formula	symmetry	case	method	remark	result
WN	Pm-3m	Mg on W's site, rich limits set by the pure elements or spontaneous vacancies, ignoring other compounds	DFT (r2SCAN)	not checked against measurements	heat of solution of bulk magnesium at the W-rich limit 1.12 eV; heat of solution of bulk magnesium at the N-rich limit 0.17 eV
Co interstitial in a-La2Hf2O7	-	q = +2 e, Fermi level in mid-gap, arithmetic mean over the global-minimum sites of the cells	PBEsol on r2SCAN geometries	not checked against measurements; a learned potential made the glass; the glass settled further in some cells	dissolution energy relative to bulk Co 1.57 eV; formation energy with μ_Co set to the energy of an isolated Co atom -4.25 eV